Calculated properties

| Formula | System | Functional | Remark | Quadrupole coupling C_Q of ⁷¹Ga [MHz] |
|---|---|---|---|---|
| melt-quenched amorphous InGaZnO4 (quench rate 3 K/ps) | Ga atom (bonded to 5 O; to 4 O without the defect; 2.78 Å from the defect) at interstitial H (charge -1; as H on metal; nearest metals In at 1.8 Å, Ga at 2.1 Å, Ga at 2.6 Å, Ga at 2.8 Å and Ga at 2.8 Å) | LAK on r2SCAN geometries | such values missed their lab check; a learned potential made the glass; usually not the lowest form at this charge; includes a lasting rearrangement of the glass | -9.7 |